DFT results

Crystal  Symmetry  Functional  Result
Ba<sub>5</sub>Pt<sub>2</sub>Au<sub>5</sub>  #12  r²SCAN  average Bader charge of Ba 1.31 e; average Bader charge of Pt -1.02 e; average Bader charge of Au -0.90 e
Ga<sub>2</sub>ZrF<sub>6</sub>  #12  r2SCAN+rVV10  average Bader charge of Ga 0.87 e; average Bader charge of Zr 2.89 e; average Bader charge of F -0.77 e
C<sub>14</sub>H<sub>12</sub>BrNO<sub>2</sub>  #7  r2SCAN+rVV10  average Bader charge of C 0.17 e; average Bader charge of H 0.12 e; average Bader charge of O -1.19 e; average Bader charge of N -1.34 e; average Bader charge of Br -0.08 e
Sr3Ag5In6  Pmmn  r²SCAN  average Bader charge of Sr 1.37 e; average Bader charge of Ag -0.65 e; average Bader charge of In -0.14 e
RhSbF<sub>6</sub>  #225  r²SCAN  average Bader charge of Rh 1.68 e; average Bader charge of Sb 2.48 e; average Bader charge of F -0.69 e
MgIr<sub>2</sub>Sn  #123  r²SCAN  average Bader charge of Mg 1.64 e; average Bader charge of Ir -1.23 e; average Bader charge of Sn 0.82 e
Sr<sub>3</sub>Y<sub>3</sub>MgS<sub>8</sub>  #166  r2SCAN+rVV10  average Bader charge of Sr 1.48 e; average Bader charge of Y 1.97 e; average Bader charge of Mg 1.71 e; average Bader charge of S -1.51 e
Sc<sub>2</sub>Ni<sub>3</sub>Al  #194  r²SCAN  average Bader charge of Sc 1.49 e; average Bader charge of Ni -1.36 e; average Bader charge of Al 1.11 e
Cs<sub>4</sub>K<sub>3</sub>NaF<sub>8</sub>  #166  r²SCAN  average Bader charge of Cs 0.88 e; average Bader charge of K 0.88 e; average Bader charge of Na 0.92 e; average Bader charge of F -0.88 e
Y<sub>2</sub>ZrIr<sub>3</sub>  #164  r²SCAN  average Bader charge of Y 1.69 e; average Bader charge of Zr 1.76 e; average Bader charge of Ir -1.71 e
(NH<sub>4</sub>)<sub>2</sub>Mg<sub>3</sub>(SO<sub>4</sub>)<sub>3</sub>(OH)<sub>2</sub>·2H<sub>2</sub>O  #36  r2SCAN+rVV10  average Bader charge of N -1.16 e; average Bader charge of H 0.55 e; average Bader charge of Mg 1.78 e; average Bader charge of S 4.10 e; average Bader charge of O -1.44 e
Hf<sub>4</sub>NiIr<sub>3</sub>  #139  r²SCAN  average Bader charge of Hf 1.71 e; average Bader charge of Ni -0.76 e; average Bader charge of Ir -2.03 e
Ca3Pt2Ge3  Cmcm  r²SCAN  average Bader charge of Ca 1.39 e; average Bader charge of Pt -1.38 e; average Bader charge of Ge -0.46 e
Dy5Mo2O12  C2  r2SCAN+U  average Bader charge of Dy 2.21 e; average Bader charge of Mo 2.40 e; average Bader charge of O -1.32 e
Zr<sub>4</sub>Ni<sub>3</sub>As<sub>8</sub>  #115  r²SCAN  average Bader charge of Zr 1.69 e; average Bader charge of Ni -0.16 e; average Bader charge of As -0.78 e
RbLu<sub>5</sub>Te<sub>8</sub>  #12  r2SCAN+rVV10  average Bader charge of Rb 0.85 e; average Bader charge of Lu 1.80 e; average Bader charge of Te -1.23 e
Pt<sub>2</sub>FeGa  #123  r²SCAN  average Bader charge of Pt -0.78 e; average Bader charge of Fe 0.78 e; average Bader charge of Ga 0.78 e
Sc<sub>8</sub>CuSe<sub>3</sub>  #6  r²SCAN  average Bader charge of Sc 0.98 e; average Bader charge of Cu -2.59 e; average Bader charge of Se -1.68 e
HgAl2TeSe3  P1  r2SCAN+rVV10  average Bader charge of Hg 0.36 e; average Bader charge of Al 2.17 e; average Bader charge of Te -0.97 e; average Bader charge of Se -1.24 e
Mg<sub>3</sub>Ag<sub>2</sub>Zn<sub>2</sub>P<sub>4</sub>  #164  r²SCAN  average Bader charge of Mg 1.67 e; average Bader charge of Ag -0.39 e; average Bader charge of Zn 0.65 e; average Bader charge of P -1.38 e
KAsO<sub>3</sub>  #2  r²SCAN  average Bader charge of K 0.89 e; average Bader charge of As 2.76 e; average Bader charge of O -1.22 e
Ti<sub>3</sub>Cu  #123  r²SCAN  average Bader charge of Ti 0.40 e; average Bader charge of Cu -1.19 e
Sr<sub>3</sub>AgSi<sub>2</sub>  #62  r²SCAN  average Bader charge of Sr 1.33 e; average Bader charge of Ag -0.76 e; average Bader charge of Si -1.62 e
V<sub>2</sub>Mn<sub>12</sub>P<sub>7</sub>  #174  r²SCAN  average Bader charge of V 1.17 e; average Bader charge of Mn 0.54 e; average Bader charge of P -1.27 e
HoCoC2  Amm2  r²SCAN  average Bader charge of Ho 1.81 e; average Bader charge of Co 0.13 e; average Bader charge of C -0.97 e
Ba2AcSbO6  R-3  r²SCAN  average Bader charge of Ba 1.58 e; average Bader charge of Ac 2.23 e; average Bader charge of Sb 3.02 e; average Bader charge of O -1.40 e
Sc4Ni2PdAg  R-3m  r²SCAN  average Bader charge of Sc 1.53 e; average Bader charge of Ni -1.44 e; average Bader charge of Pd -1.81 e; average Bader charge of Ag -1.45 e
ordered HgSe<sub>0.5</sub>S<sub>0.5</sub>  #122  r2SCAN+rVV10  average Bader charge of Hg 0.51 e; average Bader charge of Se -0.44 e; average Bader charge of S -0.58 e
TiSnS<sub>4</sub>  #10  r2SCAN+rVV10  average Bader charge of Ti 1.90 e; average Bader charge of Sn 1.71 e; average Bader charge of S -0.90 e
Y<sub>4</sub>RhTe<sub>2</sub>S  #10  r2SCAN+rVV10  average Bader charge of Y 1.70 e; average Bader charge of Rh -2.36 e; average Bader charge of Te -1.41 e; average Bader charge of S -1.63 e
FePd<sub>3</sub>Al<sub>4</sub>  #123  r²SCAN  average Bader charge of Fe -1.85 e; average Bader charge of Pd -1.75 e; average Bader charge of Al 1.78 e
ordered BaIn<sub>0.8</sub>Ga<sub>0.2</sub>  #123  r²SCAN  average Bader charge of Ba 1.13 e; average Bader charge of In -1.13 e; average Bader charge of Ga -1.17 e